Calculated properties

| Compound | Symmetry | Case | Theory | Remark | Result |
|---|---|---|---|---|---|
| triclinic ZnCd₅S₄Te₂ | P1 | - | Stillinger-Weber (force field) | without LO-TO splitting | highest optical phonon frequency at Γ 412 1/cm |
| L21 YCu₂In | - | - | PBEsol | - | mean density of states in a window of roughly ±0.2 eV centred on EF 0.346 states/eV per atom; Fermi velocity averaged over the Fermi surface 6.579 10⁵ m/s |
| tetragonal NbRu₂Mo₅ | I4/mmm | - | PBEsol | - | B0 276 GPa |
| orthorhombic Ag₂ScF₅ | Immm | at 3 GPa | r2SCAN | - | maximum distance from F to its first-shell neighbors 2.003 Å; volume strain εV -4.779 % |
| C40 tungsten silicide | - | - | r2SCAN | doubtful: the gap is so narrow that the bands may be crossed or inverted | computed smallest valence-to-conduction band gap at the same k-point 0.827 eV |
| trigonal Zr₂Mo | P-3m1 | - | EAM (force field) | - | mean atomic volume 20.0 Å³/atom |
| rhombohedral SnZn₃Se₄ | R3m | - | PBEsol | - | computed smallest valence-to-conduction band gap at the same k-point 0.846 eV |
| Mo3Pb | Pm-3n | on the lattice of Mo3Sn | HSE06 | - | mean density of states in a window of roughly ±0.2 eV centred on EF 0.519 states/eV per atom |
| Li3Lu2ScPt3Sn3 | Imm2 | on the lattice of Li3Lu2ScPt3Ge3 | PET-OMAD-S (machine-learned potential) | - | min. optical phonon freq. at Γ (imag. as negative) 59.64 1/cm |
| CuCd2AlS4 | I-4 | - | PBEsol | - | θD from elastic constants 288.9 K |
| rhombohedral Ca₄N₂ClI | R-3m | (11-20) biaxial strain, ε = +2.4% | DD-RSH-CAM+SOC | - | computed smallest valence-to-conduction band gap at the same k-point 3.487 eV |
| cubic RbYRuH₆ | F-43m | - | HSE06 | - | formation energy from the elements -0.42 eV per atom |